Formula & Symmetry & Case & Functional & Magnetic moment per atom [Bohr magnetons per atom] \\
\hline
MnRhCoAl & P-43m & - & TM & 1.07 \\
ZrNi$_2$Cd$_3$ & P6/mmm, #191 & with the lattice vectors of ZrNi$_2$Zn$_3$ & DFT-PBEsol & 0.00 \\